Computed values

Q: What does transition-state theory on r2SCAN-D4//PBE0-D3(BJ) give for the gas-phase reaction WBr4 + NH3 → WBr3(NH2) + HBr (remark: not checked against measurements; the barrier from the reactants' complex may be much higher)?
A: The log10 of the pseudo-first-order rate constant in s⁻¹ at 100 Pa of co-reactant and 200 °C is -3.2, the log10 of the pseudo-first-order rate constant in s⁻¹ at 100 Pa of co-reactant and 300 °C is -2.0 and the log10 of the pseudo-first-order rate constant in s⁻¹ at 100 Pa of co-reactant and 400 °C is -1.1.

Q: What does transition-state theory on ωB97M-V//PBE0-D3(BJ) give for the gas-phase reaction ZnF2 + H2O → ZnF(OH) + HF (remark: not checked against measurements; the saddle lies below the separated products; the reactants first form a complex; the barrier from the reactants' complex may be much higher)?
A: The log10 of the pseudo-first-order rate constant in s⁻¹ at 100 Pa of co-reactant and 200 °C is 4.7, the log10 of the pseudo-first-order rate constant in s⁻¹ at 100 Pa of co-reactant and 300 °C is 4.8 and the log10 of the pseudo-first-order rate constant in s⁻¹ at 100 Pa of co-reactant and 400 °C is 4.6.

Task: estimate the transition-state theory on ωB97M(2)//PBE0-D3(BJ) result for the gas-phase reaction Mn(EtCp)2 + H2O → Mn(EtCp)(OH) + EtCpH (remark: not checked against measurements; a ground state's spin is unsure; the products need a change of spin; the barrier from the reactants' complex may be much higher).
Answer: log10 of the pseudo-first-order rate constant in s⁻¹ at 100 Pa of co-reactant and 200 °C -17.6, log10 of the pseudo-first-order rate constant in s⁻¹ at 100 Pa of co-reactant and 300 °C -14.1 and log10 of the pseudo-first-order rate constant in s⁻¹ at 100 Pa of co-reactant and 400 °C -11.6

Task: estimate the transition-state theory on ωB97M-V//PBE0-D3(BJ) result for the gas-phase reaction Co(MeCp)(C2H4)2 + NH3 → Co(NH2)(C2H4)2 + MeCpH (remark: not checked against measurements; spin-contaminated; the products need a change of spin; the barrier from the reactants' complex may be much higher).
Answer: log10 of the pseudo-first-order rate constant in s⁻¹ at 100 Pa of co-reactant and 200 °C -17.1, log10 of the pseudo-first-order rate constant in s⁻¹ at 100 Pa of co-reactant and 300 °C -13.4 and log10 of the pseudo-first-order rate constant in s⁻¹ at 100 Pa of co-reactant and 400 °C -10.9

Q: What does transition-state theory on PBE0-D3(BJ) give for the gas-phase reaction SiMe4 + HF → SiMe3F + CH4 (remark: not checked against measurements; the barrier from the reactants' complex may be much higher)?
A: The log10 of the pseudo-first-order rate constant in s⁻¹ at 100 Pa of co-reactant and 200 °C is -12.2, the log10 of the pseudo-first-order rate constant in s⁻¹ at 100 Pa of co-reactant and 300 °C is -9.6 and the log10 of the pseudo-first-order rate constant in s⁻¹ at 100 Pa of co-reactant and 400 °C is -7.7.

Q: What does transition-state theory on ωB97M(2)//PBE0-D3(BJ) give for the gas-phase reaction TiCl4 + HF → TiFCl3 + HCl (remark: not checked against measurements; the barrier from the reactants' complex may be much higher)?
A: The log10 of the pseudo-first-order rate constant in s⁻¹ at 100 Pa of co-reactant and 200 °C is -0.8, the log10 of the pseudo-first-order rate constant in s⁻¹ at 100 Pa of co-reactant and 300 °C is -0.1 and the log10 of the pseudo-first-order rate constant in s⁻¹ at 100 Pa of co-reactant and 400 °C is 0.5.

Q: What does transition-state theory on r2SCAN-D4//PBE0-D3(BJ) give for the gas-phase reaction Ge(OEt)4 + H2O → Ge(OH)(OEt)3 + EtOH (remark: not checked against measurements; the barrier from the reactants' complex may be much higher)?
A: The log10 of the pseudo-first-order rate constant in s⁻¹ at 100 Pa of co-reactant and 200 °C is -2.7, the log10 of the pseudo-first-order rate constant in s⁻¹ at 100 Pa of co-reactant and 300 °C is -1.9 and the log10 of the pseudo-first-order rate constant in s⁻¹ at 100 Pa of co-reactant and 400 °C is -1.3.

Q: What does transition-state theory on ωB97M(2)//PBE0-D3(BJ) give for the gas-phase reaction ZnMe2 + H2O → ZnMe(OH) + CH4 (remark: not checked against measurements; the barrier from the reactants' complex may be much higher)?
A: The log10 of the pseudo-first-order rate constant in s⁻¹ at 100 Pa of co-reactant and 200 °C is -5.5, the log10 of the pseudo-first-order rate constant in s⁻¹ at 100 Pa of co-reactant and 300 °C is -3.9 and the log10 of the pseudo-first-order rate constant in s⁻¹ at 100 Pa of co-reactant and 400 °C is -2.7.

Q: What does transition-state theory on PBE0-D3(BJ) give for the gas-phase reaction BH3 + H2S → BH2(SH) + H2 (remark: not checked against measurements; the barrier from the reactants' complex may be much higher)?
A: The log10 of the pseudo-first-order rate constant in s⁻¹ at 100 Pa of co-reactant and 200 °C is 4.7, the log10 of the pseudo-first-order rate constant in s⁻¹ at 100 Pa of co-reactant and 300 °C is 4.5 and the log10 of the pseudo-first-order rate constant in s⁻¹ at 100 Pa of co-reactant and 400 °C is 4.3.

Task: estimate the transition-state theory on r2SCAN-D4//PBE0-D3(BJ) result for the gas-phase reaction Co(MeCp)(C2H4)2 + H2 → CoH(C2H4)2 + MeCpH (remark: not checked against measurements; the products need a change of spin; a lower saddle may have been missed; oxidative addition wasn't searched).
Answer: log10 of the pseudo-first-order rate constant in s⁻¹ at 100 Pa of co-reactant and 200 °C -15.7, log10 of the pseudo-first-order rate constant in s⁻¹ at 100 Pa of co-reactant and 300 °C -12.1 and log10 of the pseudo-first-order rate constant in s⁻¹ at 100 Pa of co-reactant and 400 °C -9.5

Task: estimate the transition-state theory on CCSD(T)//PBE0-D3(BJ) result for the gas-phase reaction SiH4 + H2O → SiH3(OH) + H2 (remark: not checked against measurements; the barrier from the reactants' complex may be much higher).
Answer: log10 of the pseudo-first-order rate constant in s⁻¹ at 100 Pa of co-reactant and 200 °C -14.4, log10 of the pseudo-first-order rate constant in s⁻¹ at 100 Pa of co-reactant and 300 °C -11.2 and log10 of the pseudo-first-order rate constant in s⁻¹ at 100 Pa of co-reactant and 400 °C -8.9

Task: estimate the transition-state theory on r2SCAN-D4//PBE0-D3(BJ) result for the gas-phase reaction W(OEt)6 + NH3 → W(NH2)(OEt)5 + EtOH (remark: not checked against measurements; the barrier from the reactants' complex may be much higher).
Answer: log10 of the pseudo-first-order rate constant in s⁻¹ at 100 Pa of co-reactant and 200 °C -9.9, log10 of the pseudo-first-order rate constant in s⁻¹ at 100 Pa of co-reactant and 300 °C -7.9 and log10 of the pseudo-first-order rate constant in s⁻¹ at 100 Pa of co-reactant and 400 °C -6.4

Q: What does transition-state theory on PBE0-D3(BJ) give for the gas-phase reaction La(iPr-fmd)3 + H2O → La(OH)(iPr-fmd)2 + HiPr-fmd (iPr-fmd: N,N'-diisopropylformamidinato) (remark: not checked against measurements; the saddle lies below the separated products; the reactants first form a complex; the barrier from the reactants' complex may be much higher; at the collision or kT/h limit)?
A: The log10 of the pseudo-first-order rate constant in s⁻¹ at 100 Pa of co-reactant and 300 °C is 6.9.

Q: What does transition-state theory on ωB97M-V//PBE0-D3(BJ) give for the gas-phase reaction SiH3Cl + H2O → SiH3(OH) + HCl (remark: not checked against measurements; the barrier from the reactants' complex may be much higher)?
A: The log10 of the pseudo-first-order rate constant in s⁻¹ at 100 Pa of co-reactant and 200 °C is -6.1, the log10 of the pseudo-first-order rate constant in s⁻¹ at 100 Pa of co-reactant and 300 °C is -4.5 and the log10 of the pseudo-first-order rate constant in s⁻¹ at 100 Pa of co-reactant and 400 °C is -3.3.

Task: estimate the transition-state theory on PBE0-D3(BJ) result for the gas-phase reaction Si2Cl6 + NH3 → Si(SiCl3)Cl2(NH2) + HCl (remark: not checked against measurements; the barrier from the reactants' complex may be much higher).
Answer: log10 of the pseudo-first-order rate constant in s⁻¹ at 100 Pa of co-reactant and 200 °C -1.2, log10 of the pseudo-first-order rate constant in s⁻¹ at 100 Pa of co-reactant and 300 °C -0.6 and log10 of the pseudo-first-order rate constant in s⁻¹ at 100 Pa of co-reactant and 400 °C -0.1

Q: What does transition-state theory on ωB97M-V//PBE0-D3(BJ) give for the gas-phase reaction Ge2H6 + H2O → GeH2(GeH3)(OH) + H2 (remark: not checked against measurements; the barrier from the reactants' complex may be much higher)?
A: The log10 of the pseudo-first-order rate constant in s⁻¹ at 100 Pa of co-reactant and 200 °C is -18.6, the log10 of the pseudo-first-order rate constant in s⁻¹ at 100 Pa of co-reactant and 300 °C is -14.7 and the log10 of the pseudo-first-order rate constant in s⁻¹ at 100 Pa of co-reactant and 400 °C is -11.9.

Q: What does transition-state theory on ωB97M(2)//ωB97M-V give for the gas-phase reaction MoOBr4 + NH3 → MoOBr3(NH2) + HBr (remark: not checked against measurements; the program warned about an electronic state; the barrier from the reactants' complex may be much higher)?
A: The log10 of the pseudo-first-order rate constant in s⁻¹ at 100 Pa of co-reactant and 200 °C is -3.5, the log10 of the pseudo-first-order rate constant in s⁻¹ at 100 Pa of co-reactant and 300 °C is -2.5 and the log10 of the pseudo-first-order rate constant in s⁻¹ at 100 Pa of co-reactant and 400 °C is -1.8.

Task: estimate the transition-state theory on ωB97M(2)//PBE0-D3(BJ) result for the gas-phase reaction La(NMe2)3 + NH3 → La(NH2)(NMe2)2 + HNMe2 (remark: not checked against measurements; the saddle lies below the separated products; the reactants first form a complex; the barrier from the reactants' complex may be much higher).
Answer: log10 of the pseudo-first-order rate constant in s⁻¹ at 100 Pa of co-reactant and 200 °C 6.3, log10 of the pseudo-first-order rate constant in s⁻¹ at 100 Pa of co-reactant and 300 °C 5.7 and log10 of the pseudo-first-order rate constant in s⁻¹ at 100 Pa of co-reactant and 400 °C 5.3

Task: estimate the transition-state theory on PBE0-D3(BJ) result for the gas-phase reaction ZrEt4 + H2S → ZrEt3(SH) + C2H6 (remark: not checked against measurements; the barrier from the reactants' complex may be much higher).
Answer: log10 of the pseudo-first-order rate constant in s⁻¹ at 100 Pa of co-reactant and 200 °C 1.3, log10 of the pseudo-first-order rate constant in s⁻¹ at 100 Pa of co-reactant and 300 °C 1.3 and log10 of the pseudo-first-order rate constant in s⁻¹ at 100 Pa of co-reactant and 400 °C 1.3

Q: What does transition-state theory on r2SCAN-D4//PBE0-D3(BJ) give for the gas-phase reaction Rh(MeCp)(chd) + H2 → RhH(chd) + MeCpH (chd: 1,3-cyclohexadiene) (remark: not checked against measurements; the saddle lies below the separated products; oxidative addition wasn't searched)?
A: The log10 of the pseudo-first-order rate constant in s⁻¹ at 100 Pa of co-reactant and 200 °C is -15.5, the log10 of the pseudo-first-order rate constant in s⁻¹ at 100 Pa of co-reactant and 300 °C is -11.0 and the log10 of the pseudo-first-order rate constant in s⁻¹ at 100 Pa of co-reactant and 400 °C is -7.8.

Q: What does transition-state theory on ωB97M-V give for the gas-phase reaction TiEt4 + HF → TiEt3F + C2H6 (remark: not checked against measurements; the reactants first form a complex; the barrier from the reactants' complex may be much higher)?
A: The log10 of the pseudo-first-order rate constant in s⁻¹ at 100 Pa of co-reactant and 200 °C is 2.9, the log10 of the pseudo-first-order rate constant in s⁻¹ at 100 Pa of co-reactant and 300 °C is 2.8 and the log10 of the pseudo-first-order rate constant in s⁻¹ at 100 Pa of co-reactant and 400 °C is 2.7.

Task: estimate the transition-state theory on PBE0-D3(BJ) result for the gas-phase reaction ZrCp(NMe2)3 + NH3 → Zr(NH2)(NMe2)3 + CpH (remark: not checked against measurements; the barrier from the reactants' complex may be much higher).
Answer: log10 of the pseudo-first-order rate constant in s⁻¹ at 100 Pa of co-reactant and 200 °C -10.1, log10 of the pseudo-first-order rate constant in s⁻¹ at 100 Pa of co-reactant and 300 °C -7.9 and log10 of the pseudo-first-order rate constant in s⁻¹ at 100 Pa of co-reactant and 400 °C -6.4

Task: estimate the transition-state theory on PBE0-D3(BJ) result for the gas-phase reaction SiBr4 + HF → SiFBr3 + HBr (remark: not checked against measurements; the barrier from the reactants' complex may be much higher).
Answer: log10 of the pseudo-first-order rate constant in s⁻¹ at 100 Pa of co-reactant and 200 °C -9.8, log10 of the pseudo-first-order rate constant in s⁻¹ at 100 Pa of co-reactant and 300 °C -7.4 and log10 of the pseudo-first-order rate constant in s⁻¹ at 100 Pa of co-reactant and 400 °C -5.8

Task: estimate the transition-state theory on ωB97M(2)//PBE0-D3(BJ) result for the gas-phase reaction SiH3(NSi2H6) + HF → SiH3F + disilazane (NSi2H6: disilylamido) (remark: not checked against measurements; the barrier from the reactants' complex may be much higher).
Answer: log10 of the pseudo-first-order rate constant in s⁻¹ at 100 Pa of co-reactant and 200 °C -4.2, log10 of the pseudo-first-order rate constant in s⁻¹ at 100 Pa of co-reactant and 300 °C -2.9 and log10 of the pseudo-first-order rate constant in s⁻¹ at 100 Pa of co-reactant and 400 °C -2.1

Task: estimate the transition-state theory on ωB97M(2)//PBE0-D3(BJ) result for the gas-phase reaction SiH2I2 + H2O → SiH2I(OH) + HI (remark: not checked against measurements; the barrier from the reactants' complex may be much higher).
Answer: log10 of the pseudo-first-order rate constant in s⁻¹ at 100 Pa of co-reactant and 200 °C -2.9, log10 of the pseudo-first-order rate constant in s⁻¹ at 100 Pa of co-reactant and 300 °C -2.0 and log10 of the pseudo-first-order rate constant in s⁻¹ at 100 Pa of co-reactant and 400 °C -1.3

Task: estimate the transition-state theory on ωB97M-V//PBE0-D3(BJ) result for the gas-phase reaction SiMeCl3 + NH3 → SiMeCl2(NH2) + HCl (remark: not checked against measurements; the barrier from the reactants' complex may be much higher).
Answer: log10 of the pseudo-first-order rate constant in s⁻¹ at 100 Pa of co-reactant and 200 °C -3.7, log10 of the pseudo-first-order rate constant in s⁻¹ at 100 Pa of co-reactant and 300 °C -2.6 and log10 of the pseudo-first-order rate constant in s⁻¹ at 100 Pa of co-reactant and 400 °C -1.9

Q: What does transition-state theory on CCSD(T)//PBE0-D3(BJ) give for the gas-phase reaction AlMe2(OiPr) + H2O → AlMe(OH)(OiPr) + CH4 (remark: not checked against measurements; the reactants first form a complex; the barrier from the reactants' complex may be much higher)?
A: The log10 of the pseudo-first-order rate constant in s⁻¹ at 100 Pa of co-reactant and 200 °C is 2.2, the log10 of the pseudo-first-order rate constant in s⁻¹ at 100 Pa of co-reactant and 300 °C is 2.2 and the log10 of the pseudo-first-order rate constant in s⁻¹ at 100 Pa of co-reactant and 400 °C is 2.3.

Q: What does transition-state theory on ωB97M(2)//PBE0-D3(BJ) give for the gas-phase reaction Se(OiPr)2 + H2O → Se(OH)(OiPr) + iPrOH (remark: not checked against measurements; the barrier from the reactants' complex may be much higher)?
A: The log10 of the pseudo-first-order rate constant in s⁻¹ at 100 Pa of co-reactant and 200 °C is -11.5, the log10 of the pseudo-first-order rate constant in s⁻¹ at 100 Pa of co-reactant and 300 °C is -9.1 and the log10 of the pseudo-first-order rate constant in s⁻¹ at 100 Pa of co-reactant and 400 °C is -7.4.

Task: estimate the transition-state theory on ωB97M-V//PBE0-D3(BJ) result for the gas-phase reaction P(OMe)3 + H2O → P(OH)(OMe)2 + MeOH (remark: not checked against measurements; the barrier from the reactants' complex may be much higher).
Answer: log10 of the pseudo-first-order rate constant in s⁻¹ at 100 Pa of co-reactant and 200 °C -15.3, log10 of the pseudo-first-order rate constant in s⁻¹ at 100 Pa of co-reactant and 300 °C -12.3 and log10 of the pseudo-first-order rate constant in s⁻¹ at 100 Pa of co-reactant and 400 °C -10.1

Q: What does transition-state theory on PBE0-D3(BJ) give for the gas-phase reaction Mo(NtBu)2(NMe2)2 + H2O → Mo(NtBu)2(NMe2)(OH) + HNMe2 (remark: not checked against measurements; the barrier from the reactants' complex may be much higher)?
A: The log10 of the pseudo-first-order rate constant in s⁻¹ at 100 Pa of co-reactant and 200 °C is 0.0, the log10 of the pseudo-first-order rate constant in s⁻¹ at 100 Pa of co-reactant and 300 °C is 0.3 and the log10 of the pseudo-first-order rate constant in s⁻¹ at 100 Pa of co-reactant and 400 °C is 0.5.

Q: What does transition-state theory on ωB97M(2)//PBE0-D3(BJ) give for the gas-phase reaction MoO2Br2 + SiH4 → MoO2HBr + SiH3Br (remark: not checked against measurements)?
A: The log10 of the pseudo-first-order rate constant in s⁻¹ at 100 Pa of co-reactant and 200 °C is -9.7, the log10 of the pseudo-first-order rate constant in s⁻¹ at 100 Pa of co-reactant and 300 °C is -7.5 and the log10 of the pseudo-first-order rate constant in s⁻¹ at 100 Pa of co-reactant and 400 °C is -5.9.

Q: What does transition-state theory on ωB97M-V//PBE0-D3(BJ) give for the gas-phase reaction Si3H8 + H2O → SiH2(SiH3)(OH) + SiH4 (remark: not checked against measurements; the barrier from the reactants' complex may be much higher)?
A: The log10 of the pseudo-first-order rate constant in s⁻¹ at 100 Pa of co-reactant and 200 °C is -14.8, the log10 of the pseudo-first-order rate constant in s⁻¹ at 100 Pa of co-reactant and 300 °C is -11.7 and the log10 of the pseudo-first-order rate constant in s⁻¹ at 100 Pa of co-reactant and 400 °C is -9.5.